Calculated properties

Crystal, Space group, Case, experiment, Method, Remark, Result
tetragonal LiKPo, #129, -, -, hybrid DFT (HSE06), -, theoretical band-gap energy 2.32 eV
cubic TlCl, #221, -, band gap 3.2 eV (cubic), an optimally tuned hybrid with spin-orbit coupling, -, theoretical band-gap energy 2.85 eV
Sb4Te2Se, R-3m, "temperature: 300, doping: 20", -, a relaxation time of 10 fs in LDA with spin-orbit coupling, -, peak thermoelectric power factor (PF) for electrons at 300 K with a constant relaxation time of 10 fs 27.1 μW/(cm K²)
monoclinic Cd₂MgSr₂, #12, -, -, DFT (r2SCAN), -, spectral width of the hyperbolic region 0.00 eV; chroma C* 3; CIELAB lightness 85; CIELAB a* -1; b* (yellowness/blueness) 3; lowest plasma energy ħω_p over all polarisations 2.99 eV
rhombohedral Mg₂PI, #166, -, -, r2SCAN+rVV10, -, volume per atom 24.9 Å³/atom
rhombohedral NaCsSe₂, #166, -, -, DFT (r2SCAN), -, D_calc 3.60 g cm⁻³; energy above the convex hull of competing phases 415 meV/atom; crystal binding energy relative to isolated atoms 2.39 eV per atom; density of states at the Fermi energy 0.55 per eV per atom
cubic Zn₃Ir₄Ge, #229, -, -, "a learned potential, quasi-harmonic to first order, on a structure that the potential relaxed and DFT didn't", -, "MLIP-predicted CLTE at T = 300 K, averaged over the three axes 9.5 ppm/K; mean linear thermal expansion coefficient from 300 to 1000 K predicted by a machine-learning potential 9.8 ppm/K; Grüneisen parameter γ at 300 K (MLIP) 2.28; α_V K_T (300 K, ML potential) 6.60 MPa/K; α_a(300 K) from a machine-learned interatomic potential 9.5 ppm/K; linear thermal expansivity parallel to b at T = 300 K (machine-learned force field) 9.5 ppm/K"
CaNiGaGe, Cmcm, -, -, DFT (r2SCAN), -, spectral width of the hyperbolic region 0.00 eV; chroma C* 12; CIELAB lightness 76; CIELAB a* 0.00; b* (yellowness/blueness) 12; lowest plasma energy ħω_p over all polarisations 4.55 eV
cubic CaZrF6, Fm-3m, -, -, DFT (r2SCAN), -, volume per atom 19.4 Å³/atom
orthorhombic ThSe₂, #38, -, -, DFT (r2SCAN), without LO-TO splitting, ω_max(Γ) 213 1/cm
cubic InCdRh₂, #225, -, -, DFT (r2SCAN), -, magnetization M 0.00 μB/atom
rhombohedral Si₂H, #166, -, -, "a calculation of effective masses (r2SCAN on HSE06+D3's structure, without spin-orbit coupling)", -, "avg. m_h* 0.61 mₑ; conduction-band density of states effective mass 2.04 mₑ; lightest principal electron mass 0.23 mₑ; electron effective mass in the heaviest direction 1.66 mₑ; energy of the next band above the CBM at the same k-point, relative to the CBM 0.94 eV; density of states effective mass of holes m_dh 1.62 mₑ"